According to PBEsol, pyrite-type platinum diarsenide has a Hill-averaged shear modulus G_H of 91.73 GPa, a Hill-averaged Young's modulus of 229.9 GPa, a C11 of 325.0 GPa, a C12 of 70.47 GPa, a C44 of 73.52 GPa and a ν (Hill average) of 0.253.